Computed values

Calculations on an interstitial C defect in the near-interface region of a SiO2/4H-SiC(11-20) stack (4.6 Å deep in a-SiO2 from interface 2, coordination 1 O + 1 Si (q = +2), 1 O + 2 Si (q = -2)) with HSE06 hybrid DFT (remark: one site in one model; one charge is only metastable; not converged with the cell's size; this method missed its lab check) yield a fixed-geometry -2 → -1 level above the valence-band edge of 4H-SiC of 2.27 eV, a structural relaxation energy after vertical charging, q = -2 to q = -1 of 1.39 eV and a mass-weighted displacement ΔQ between charge states -1 and -2 of 2.9 amu^½ Å.